r²SCAN+rVV10 gives a Ti atom (bonded to 4 F, and to 2 O of the surface) of intact adsorbed TiF4 on α-quartz SiO2(0001) with 9.7 geminal silanols per nm² (coverage 0.70 per nm²) a shortest Ti–F bond of 1.75 angstrom, a longest Ti–F bond length of 1.85 angstrom, a shortest adsorbate–surface Ti–O distance of 2.22 angstrom, a maximum bond length r_max(Ti–O_surf) of 2.26 angstrom and a vertical distance above the highest heavy atom of the adsorbate-free surface of 1.6 angstrom.